DFT results

1. SrNi2B2 in I4/mmm, #139: r²SCAN magnetization M 0.00 Bohr magnetons per atom
2. HfSi2PoO8 in C2/m, #12: HSE theoretical electronic band gap 4.17 eV
3. LaNi4In in Cmmm, #65: r²SCAN magnetization M 0.00 Bohr magnetons per atom
4. Hf2CH in P3m1: BEEF-vdW theoretical electronic band gap 0.00 eV
5. CrZrO5 in P4/n, #85: HSE theoretical smallest direct gap 2.25 eV
6. SrCd2I6 in P-31m: r2SCAN+rVV10 calculated density 5.04 g/cm3, energy relative to competing phases 25 meV per atom, cohesion energy 2.58 eV/atom
7. crystal of SnS with indium doping of 10^18.1 per cm³, thermally annealed at 350 °C following 700 °C growth at anion share 1 under hydrogen at 10^−4 bar: VASP (PBEsol with hybrid band edges) (remark: hydrogen from H2 or its compound with the anion, whichever gives it the lower chemical potential) log10 of the free hole concentration p in cm⁻³ 19.87, log10 of the compensating charge concentration in cm⁻³ 17.92
8. HO-Si-NH-Si(O)-OCH3 dimer structure at ε = +0.5%: GGA-PBE E_strain + E_steric 0.36 eV per dimer, ionization energy E_I 3.73 eV
9. YScAu(101) slab in Pnma, #62: r²SCAN specific surface energy 1.26 J m⁻²
10. Si-polar (111) surface of zinc-blende SiC with a mixed monolayer (⅓ OH, ⅔ F) under an applied strain of −0.5%: GGA-PBEsol reaction energy for surface grafting -1.05 eV per site
11. ZnTe:Li ([Li] = 10^18.3 cm⁻³, growth temperature 625 °C, anion share 0.8): VASP (PBEsol with hybrid band edges) log10 of the free hole concentration p in cm⁻³ 17.29, log10 of the solid solubility limit in atoms/cm³ 20.19, dopant supersaturation -0.258 eV
12. HfO2: the (−111) surface of monoclinic HfO2 with 1 N, 1 O and 2 H added, structure c3f03e: our DFT code (PBEsol) energy relative to the starting structure -4.10 eV
13. ScZrV2Si2 in P4mm: r²SCAN calculated density 4.94 g/cm3, energy relative to competing phases 19 meV per atom, cohesion energy 5.46 eV/atom, N(E_F) 0.78 per eV per atom
14. TmCuGe(0001) slab in P63mc, #186: r²SCAN (remark: on the Tm side of (0001), nearest to Tm) r2SCAN energy of CH4 fragments coadsorbed on neighboring sites -1.51 eV
15. crystal of GaAs with magnesium doping of 10^17.3 per cm³, thermally annealed at 600 °C following 770 °C growth at anion share 0.37 under hydrogen at 10^−4 bar: HSE (33% exact exchange) defect energies in mass action log10 of the free hole concentration p in cm⁻³ 17.27, dopant supersaturation -0.516 eV
16. C15 LaPt2 in Fd-3m, (111) surface: RPBE (remark: on (111), nearest to La and Pt) RPBE energy of CH4 fragments coadsorbed on neighboring sites 0.06 eV
17. Tl3OBr(10-10) slab in P63/mmc, #194: r2SCAN+rVV10 depth of the valence band maximum below the vacuum level in semilocal DFT 4.87 eV, CBM depth below vacuum (semi-local functional) 3.41 eV
18. Na3YH2O2 in R-3m: HSE theoretical electronic band gap 4.72 eV
19. Si: the Si(001) surface with 1 Cl and 2 Ge added, structure 717024: our DFT code (PBEsol) energy relative to the starting structure -0.48 eV
20. Au3RhCl6 in R-3, #148: HSE theoretical electronic band gap 2.19 eV
21. spinel CuAl5S8(110) slab: the study of adsorption in HSE06 (starting from r2SCAN+rVV10's structures) HSE06 adsorption energy of CO -0.74 eV
22. 750 °C-grown Ge with 10^17.9/cm³ Ga doping: VASP (PBEsol) log10 of the free hole concentration p in cm⁻³ 18.81, acceptor energy level 0.00790 eV, log10 of the solid solubility limit in atoms/cm³ 20.87, dopant supersaturation -1.16 eV
23. S-bridged dimer NC-Si-S-Si-F (ε = +2%): GGA-PBE E_strain + E_steric 0.58 eV per dimer
24. Ca2AlNbO6 in P21/c: r²SCAN calculated density 4.44 g/cm3, energy relative to competing phases -26 meV per atom, cohesion energy 6.41 eV/atom
25. Ti2AlSi3 in Amm2, #38: r²SCAN magnetization M 0.00 Bohr magnetons per atom
26. NaNdTi2O6 in Pmn21, #31: r²SCAN calculated density 5.25 g/cm3, energy relative to competing phases -1 meV per atom
27. Tl knocked out of GaAs at −0.25% strain: VASP (LDA) threshold displacement energy 12.2 eV, critical electron energy for knock-on displacement 680 keV, vacancy–interstitial pair formation energy 5.05 eV, pair relaxation volume -3.63 Å³
28. CaSiSe3 in C2/c: r2SCAN+rVV10 magnetization M 0.00 Bohr magnetons per atom
29. Na5(N3)Cl4 in C2/m, #12: r²SCAN average volume per atom 19.9 A^3/atom
30. CuI, doped with 10^15.1 cm⁻³ S, grown at 300 °C with anion share 1: VASP (PBEsol with hybrid band edges) log10 of the free hole concentration p in cm⁻³ 19.34, log10 of the compensating charge concentration in cm⁻³ 17.4, log10 of the solid solubility limit in atoms/cm³ 18.73, dopant supersaturation -0.221 eV
31. RbLiTl2O4 in R3m: r²SCAN calculated density 7.86 g/cm3, energy relative to competing phases 32 meV per atom, cohesion energy 3.40 eV/atom
32. AcBeSi in I41md, #109: r²SCAN maximum local magnetic moment 0.13 Bohr magnetons, spontaneous magnetization 0.12 T, absolute spin polarisation at the Fermi level 44 %